| crystal | symmetry | case | functional | remark | net spin moment [μ_B/atom] | experimental value |
|---|---|---|---|---|---|---|
| SmAuO3 | Pm-3m | - | PBEsol+SOC | - | 1.09 | - |
| Mn2CoMg | F-43m, #216 | - | WC | not the ground state | 1.77 | - |
| Fe3Co | P2/m, #10 | - | PBEsol+SOC | - | 2.29 | Fe3Co (phase not stated): saturation moment per atom = 2.5 μB (approximate peak value of Fe-Co alloys near this composition) |
| Sr2Fe2BiSbN | Cm, #8 | - | DFT (PBEsol) | - | 0.00 | - |
| SFMO | P4/mmm, #123 | ordered P4/mmm structure with 33% unlike-atom pairs | BEEF-vdW | - | 0.36 | Sr2FeMoO6 (perovskite, Fe/Mo ordered): saturation moment per atom = 0.4 μB (approximate, low temperature, extrapolated to full Fe/Mo order, neutron powder diffraction) |
| VIrCoGa | F-43m, #216 | - | DFT-LDA | - | 0.48 | - |
| BaFe2Si | P63/mmc | - | HISS | doubtful: the cell isn't fully relaxed | 1.40 | - |
| BeFe2Si | P4/mmm | - | vdW-DF2 | - | 0.28 | - |